DFT results

With LDA, we obtain for a nanosheet of TaTe2 (tantalum(IV) telluride) a density of states within about 0.2 eV of the Fermi level of 0.687 states/eV per atom.

With PBE, we obtain for BaMgTa2N4 in I-4m2 a density of states within about 0.2 eV of the Fermi level of 0.338 states/eV per atom.

With r2SCAN, we obtain for C3Si5 in Amm2 a density of states within about 0.2 eV of the Fermi level of 0.223 states/eV per atom.

Calculations on ordered Ta0.2Nb0.8C in C2/m (uniaxial strain ε = +1.5% along [010]) with PBEsol yield a density of states within about 0.2 eV of the Fermi level of 0.348 states/eV per atom, an energy relative to the unstrained cell of 3.487 meV/atom and a uniaxial stress, positive in tension of 6.940 GPa.

Calculations on BaSiN2 in P-6m2 (cell parameters taken from PbSiN2) with optB88-vdW yield a density of states within about 0.2 eV of the Fermi level of 0.615 states/eV per atom and a mean Fermi velocity of 4.283 10⁵ m/s.

With AM05, we obtain for NbTiN2 in C2/m a density of states within about 0.2 eV of the Fermi level of 0.408 states/eV per atom.

Calculations on W2VGe2Si4 in C2/m with WC yield a density of states within about 0.2 eV of the Fermi level of 0.320 states/eV per atom.

With PBE+D3(BJ), we obtain for PtNbSe2Te2 in Pm a density of states within about 0.2 eV of the Fermi level of 0.569 states/eV per atom.

Calculations on SnAgCu2 in Fm-3m (cell parameters taken from Cu2NiSn) with AM05 yield a density of states within about 0.2 eV of the Fermi level of 0.194 states/eV per atom and a mean Fermi velocity of 13.27 10⁵ m/s.

With PBEsol, we obtain for MnY2BaO5 in Immm a density of states within about 0.2 eV of the Fermi level of 0.218 states/eV per atom, a spin polarisation near the Fermi level of -45.71 % and a largest spin moment on one atom of 3.713 μB.

Calculations on Al3CoRh4 in P3m1 with LDA (VWN) yield a density of states within about 0.2 eV of the Fermi level of 0.681 states/eV per atom, a spin polarisation near the Fermi level of -13.19 % and a largest spin moment on one atom of 1.020 μB.

With PBE, we obtain for CoFeB in Fmmm a density of states within about 0.2 eV of the Fermi level of 0.759 states/eV per atom, a spin polarisation near the Fermi level of -23.86 % and a largest spin moment on one atom of 1.962 μB.

Calculations on ordered Ba0.25Sr0.75Pb in Cm (biaxially strained by -1% in the (001) plane) with PBE yield a density of states within about 0.2 eV of the Fermi level of 0.458 states/eV per atom, an energy relative to the unstrained cell of 1.658 meV/atom and a mean in-plane stress, positive in tension of -0.654 GPa.

Calculations on ordered SnS1.5Se0.5 in P3m1 (P = 1.5 GPa) with LDA (remark: doubtful) yield a density of states within about 0.2 eV of the Fermi level of 0.284 states/eV per atom.

Calculations on a nanosheet of VTe2 (vanadium(IV) telluride) (cell parameters taken from CrTe2) with LDA (remark: doubtful) yield a density of states within about 0.2 eV of the Fermi level of 0.795 states/eV per atom and a spin polarisation near the Fermi level of -15.66 %.

With PBEsol, we obtain for LaB6 (lanthanum hexaboride) in Pm-3m a density of states within about 0.2 eV of the Fermi level of 0.127 states/eV per atom, a shear modulus (Hill average) of 132.0 GPa, a Young's modulus (Hill average) of 318.5 GPa, an elastic constant C11 of 489.9 GPa, an elastic constant C12 of 26.25 GPa and an elastic constant C44 of 88.88 GPa. When it is measured, the Young's modulus is 402 GPa, the C11 is 453 GPa, the C12 is 18 GPa (single crystal, 200 K, ultrasonic) and the C44 is 84 GPa (single crystal, 200 K, ultrasonic).

Calculations on AgCo in Cmmm with LDA yield a density of states within about 0.2 eV of the Fermi level of 1.268 states/eV per atom, a mean Fermi velocity of 2.931 10⁵ m/s, a spin polarisation near the Fermi level of -76.15 % and a largest spin moment on one atom of 1.678 μB.

Calculations on SnTaSe4 in P2/m with PBE+D3(BJ) yield a density of states within about 0.2 eV of the Fermi level of 0.421 states/eV per atom.

Calculations on TaVN2 in Imm2 with rSCAN yield a density of states within about 0.2 eV of the Fermi level of 0.068 states/eV per atom.

With LDA, we obtain for NbCuKN2 in P-4m2 a density of states within about 0.2 eV of the Fermi level of 0.499 states/eV per atom.

With LDA, we obtain for IrPtNi2Si4 in Pm a density of states within about 0.2 eV of the Fermi level of 0.278 states/eV per atom.

Calculations on Ba2FeTaO6 (barium iron tantalate) in P4/mmm (biaxially strained by +3% in the (001) plane) with rSCAN (remark: not the ground state) yield a density of states within about 0.2 eV of the Fermi level of 0.091 states/eV per atom, a spin polarisation near the Fermi level of -52.86 % and a largest spin moment on one atom of 4.055 μB.

Calculations on GaAg2 in P-62m (biaxially strained by -0.5% in the (0001) plane) with PBE (remark: doubtful) yield a density of states within about 0.2 eV of the Fermi level of 0.296 states/eV per atom.

Calculations on fcc La in Fm-3m with WC yield a density of states within about 0.2 eV of the Fermi level of 1.859 states/eV per atom, a mean Fermi velocity of 4.324 10⁵ m/s and an energy relative to the hcp structure of -34.30 meV/atom.

Calculations on BaFe2P2 in I4/mmm (at 2.5 GPa) with PBEsol yield a density of states within about 0.2 eV of the Fermi level of 0.502 states/eV per atom.

Calculations on Pb3Sn2Si3 in Cm with rSCAN yield a density of states within about 0.2 eV of the Fermi level of 0.212 states/eV per atom.

Calculations on Ge2Ga2Te5 in P-3m1 (biaxially strained by -1.2% in the (0001) plane) with rVV10 (remark: doubtful: the k-mesh, or the interpolation on it, may be too coarse) yield a density of states within about 0.2 eV of the Fermi level of 0.471 states/eV per atom.

Calculations on Ga3Cd5 in Pmmm (biaxially strained by +1% in the (010) plane) with PBEsol (remark: doubtful) yield a density of states within about 0.2 eV of the Fermi level of 0.337 states/eV per atom and an energy relative to the unstrained cell of 0.833 meV/atom.

With PBE+SOC, we obtain for Pt5La in P6/mmm (remark: doubtful) a density of states within about 0.2 eV of the Fermi level of 0.717 states/eV per atom.

Calculations on Cr3Si-type PtNb3 (P = 2 GPa) with LAK yield a density of states within about 0.2 eV of the Fermi level of 1.203 states/eV per atom.

With r2SCAN, we obtain for half-Heusler ErNiSb in F-43m (-0.75% biaxial strain in the (001) plane) (remark: doubtful) a density of states within about 0.2 eV of the Fermi level of 0.325 states/eV per atom and a spin polarisation near the Fermi level of -80.35 %.

With PBE, we obtain for HfSnSe4 in P-4m2 a density of states within about 0.2 eV of the Fermi level of 0.221 states/eV per atom.